Simulation summary

VPtSe4, substitutional W on the vanadium site (W_V) in a sheet, substituted fraction x = 1/6; WC (remark: doubtful: it includes the strain energy of another functional's geometry); substitutional energy: 1.77 eV
Hf6VAs2 [No. 157], substitutional Ta on the Hf site (Ta_Hf) (12-fold site), substituted fraction x = 1/18; GGA-PBEsol; substitutional energy: 0.18 eV
Hf5S4Se6 [No. 2], substitutional As on the S site (AsS) (site 2 of 2), substituted fraction x = 1/8; DFT-LDA (remark: doubtful: it includes the strain energy of another functional's geometry); substitutional energy: 2.58 eV
ScCo4Al8 [Immm], Pb substituting for Al (next to 5 Al, 4 Co and 1 Sc), 1 in 16; r2SCAN meta-GGA; substitutional energy: 2.02 eV
CaRuO4 [I41/amd], Os substituting for Ru, 1 in 8; DFT-LDA (remark: doubtful: it includes the strain energy of another functional's geometry); substitutional energy: -0.34 eV
SrMg2AuGa [No. 107], substitutional Zn on the Mg site (ZnMg), substituted fraction x = 1/10; r2SCAN meta-GGA; substitutional energy: 0.13 eV
Cd2Hg2SeTe3 [No. 6], substitutional Mn on the Cd site (MnCd) (next to 1 Se and 3 Te), substituted fraction x = 1/8; r2SCAN meta-GGA; substitutional energy: -0.13 eV
Ag2Cr2O7 [P-1], W substituting for Cr (site 1 of 2), 1 in 8; GGA-PBEsol (remark: doubtful: the cells may differ in a second way, such as a distortion that only some of them made, so their differences needn't come from the stated change); substitutional energy: -0.92 eV
K2Sn2S5 [C2/c], Se substituting for S (site 1 of 3), 1 in 20; MACE-MPA-0+D3(BJ) (machine-learned potential); substitutional energy: 0.18 eV
Ga3AlNP3 [No. 25], substitutional In on the Al site (InAl), substituted fraction x = 1/4; DFT-LDA (remark: doubtful: it includes the strain energy of another functional's geometry); substitutional energy: 1.16 eV
NaBC [No. 187], substitutional Ge on the B site (GeB), substituted fraction x = 1/12; GGA-PBEsol; substitutional energy: 2.48 eV
Ni5GeSi [No. 123], substitutional In on the Ge site (InGe), substituted fraction x = 1/4; optB88-vdW (remark: doubtful: it includes the strain energy of another functional's geometry); substitutional energy: 0.54 eV
theta-aluminum(III) oxide [No. 12], substitutional H on the O site (HO) (site 2 of 3), substituted fraction x = 1/36; r²SCAN+D3(BJ)-ATM (remark: doubtful: a missing or small moment may come from starting with too little spin, or none); substitutional energy: 8.86 eV
HfTiTe4 [No. 74], substitutional In on the Hf site (InHf), substituted fraction x = 1/4; HSE06 hybrid DFT; substitutional energy: 2.51 eV
SrPt2GaAl [I-4m2], Cu substituting for Pt, 1 in 10; TM (remark: doubtful: it includes the strain energy of another functional's geometry); substitutional energy: 1.50 eV
K4Au7Ge2 [No. 166], substitutional Ga on the Ge site (GaGe), substituted fraction x = 1/4; r²SCAN+SOC (remark: doubtful: it includes the strain energy of another functional's geometry); substitutional energy: -0.01 eV